Crystal	Case	Functional	Remark	Shortest bond from adsorbate S to surface Y [Å]	Largest change in S-H bond length on adsorption [Å]
H2S adsorbed on fluorinated bixbyite Y2O3(111) with 9.3 F per nm²	coverage 0.52 per nm², intact	r2SCAN+rVV10	one of several forms of this termination; at best metastable, as a reacted form is lower in r2SCAN+rVV10	3.02	0.004